Task: estimate the DFT (r2SCAN) result for NiCu15 in P-6m2.
Answer: colour CIELAB (L*) 85, colour CIELAB (a*) 1, colour CIELAB (b*) 5 and colour CIELAB (C*) 5